{"formula": "a-SiO2 with an OH site density of 4.1 sites/nm²", "case": "bis(ethylcyclopentadienyl)ruthenium adsorbed on a full inhibitor layer of CF3COOH (bound by CF3COOH + OH* → C2O2F3* + H2O; 3.4 per nm²), surface cell area 1.45 nm², p = 10 Pa", "xc": "transition-state theory on HSE06-D3(BJ)//r2SCAN+rVV10", "remark": "not checked against measurements; crowded by its periodic images; one patch of a glass that a learned potential made; the slab has a lower form; with estimated vibrations", "log10(equilibrium coverage) of the molecularly adsorbed species at 250 °C, as a fraction of sites and with reactions neglected": -8.6}